Computed values

compound  symmetry  case  method  50% thermal conductivity accumulation frequency [cm^-1]  90% thermal conductivity accumulation frequency [cm^-1]
InNbTeO5(TeO3)  Pca2_1  absolute temperature 600 K  r²SCAN  64  532
Cu2HgGeTeS3  Cm  at 300 K  r²SCAN  25  82
olivine magnesium manganese orthosilicate  -  absolute temperature 600 K  r2SCAN+U  86  307
PtGeS4  C2/m  absolute temperature 600 K  r2SCAN+rVV10  64  142
Ta3Sn  Pm-3n  at 600 K  r²SCAN  66  142
Rb2TiTeO6  R3  absolute temperature 600 K  r²SCAN  48  179
LaHO (lanthanum hydride oxide)  P4/nmm  absolute temperature 600 K  r²SCAN  58  115
MgZn2(AsO4)2  P2_1/c  absolute temperature 300 K  r²SCAN  50  194